Simulation summary

We ran DFT (r2SCAN) on Mn5Ir (Cmmm, orthorhombic) and found that its cell volume per atom is 14.1 Å³/atom. When GdZnIn (P63/mmc, hexagonal) is calculated with DFT (r2SCAN), the mean Bader charge on gadolinium atoms is 1.38 e, the mean Bader charge on zinc atoms is -0.54 e and the mean Bader charge on indium atoms is -0.83 e.